Calculated properties

Q: What does LDA give for the point defect Au<sub>S</sub><sup>0</sup> in Au<sub>3</sub>CsS<sub>2</sub> in P-3m1 (36 atoms per supercell, pure elements as reference) (remark: doubtful: it includes the strain energy of another functional's geometry)?
A: The ΔE<sub>f</sub> is 2.54 eV.

Q: What does HSE06 give for Pb substituting for Li (site 1 of 2) in Li2ZnGeSe4 in Pc (1 in 8)?
A: The calculated largest eigenvalue gap in the neighborhood of the Fermi level is 1.776 eV and the calculated energy gap between occupied and unoccupied states is 0.000 eV.
Measurements on undoped Li2ZnGeSe4 (monoclinic, Pc) find a band gap of 2.5 eV (approximate value).

Task: estimate the HSE06 result for the (110) surface of Sc3Ru2Al in P4/mmm (4.6 Å film).
Answer: workfunction 3.97 eV

Q: What does PBEsol give for the point defect Ge<sub>Cu</sub> in 2H-CuO<sub>2</sub>Y (1-in-8 replacement)?
A: The total magnetization of the cell is 0.975 μB and the largest single-site spin moment (m<sub>max</sub>) is 0.111 μB.

Task: estimate the r2SCAN result for the point defect Ru<sub>Si</sub> (site 1 of 3) in HP2-S<sub>2</sub>Si (1-in-12 replacement).
Answer: ΔE<sub>sub</sub> 2.46 eV

Task: estimate the r²SCAN+SOC result for a neutral Rh-on-In antisite in Ir3RhIn4 in I4/mmm (32-atom cell, from the pure elements) (remark: doubtful: it includes the strain energy of another functional's geometry).
Answer: ΔE<sub>f</sub> 1.21 eV

Task: estimate the MGGAC result for the point defect Ni<sub>Co</sub> (16-fold site) in Co<sub>5</sub>Hf in F-43m (1-in-20 replacement).
Answer: average DOS within approximately ±0.4 eV of the Fermi level 0.901 states/eV per atom, spin polarisation in the vicinity of the Fermi level -57.15 %, total magnetization of the cell 29.08 μB and largest single-site spin moment (m<sub>max</sub>) 1.878 μB

Task: estimate the PBEsol result for the Au<sub>2</sub>Se<sub>4</sub>SnSr (010) surface in I222 (d<sub>slab</sub> = 11.8 Å).
Answer: ionisation energy 5.11 eV

Q: What does HSE06 give for ordered PdGe<sub>0.5</sub>Si<sub>0.5</sub> in P2<sub>1</sub> (remark: doubtful: it includes the strain energy of another functional's geometry)?
A: The formation energy per atom is -0.45 eV/atom.

Q: What does PBEsol give for the Ag<sub>5</sub>Se (10-10) surface in P-62m (d<sub>slab</sub> = 4.4 Å) (remark: doubtful)?
A: The workfunction is 4.37 eV.

Task: estimate the PBEsol result for a neutral In vacancy (site 1 of 3) in InAlPSb in Pmm2 (24-atom cell) (remark: doubtful).
Answer: total magnetization of the cell 0.100 μB and largest single-site spin moment (m<sub>max</sub>) 0.018 μB

Q: What does PBEsol give for F<sub>6</sub>FeMgSn in C2?
A: The compression modulus is 62 GPa.